DFT results

DFT (r2SCAN) gives delafossite silver aluminium oxide [R-3m] (temperature: 300, carriers: electrons, doping: 19) an electron mobility μe at 300 K along the second-highest-mobility axis (AMSET) of 36 cm²/Vs, a polar optical phonon (POP) fraction of intrinsic electron scattering at 300 K of 78 %, an inverse electron lifetime due to polar phonons in the impurity-free crystal at 300 K of 37.5 per ps, a μe (n = 10¹⁹ cm⁻³, 300 K, AMSET) of 46 cm²/Vs, an electrical conductivity at an electron concentration of 10¹⁹ cm⁻³ and 300 K (AMSET) of 73 S/cm and a maximum n-type thermoelectric figure of merit at 300 K for an assumed κL of 0.13.

DFT (r2SCAN) gives SnGe3O8 [Cmmm] (temperature: 300, carriers: electrons, doping: 19) an electron mobility μe at 300 K along the second-highest-mobility axis (AMSET) of 345 cm²/Vs, a polar optical phonon (POP) fraction of intrinsic electron scattering at 300 K of 92 %, an inverse electron lifetime due to polar phonons in the impurity-free crystal at 300 K of 18.8 per ps, a μe (n = 10¹⁹ cm⁻³, 300 K, AMSET) of 202 cm²/Vs, an electrical conductivity at an electron concentration of 10¹⁹ cm⁻³ and 300 K (AMSET) of 324 S/cm and an AMSET power factor at 300 K and optimal electron doping along the most favourable axis of 4.3 μW/(cm K²).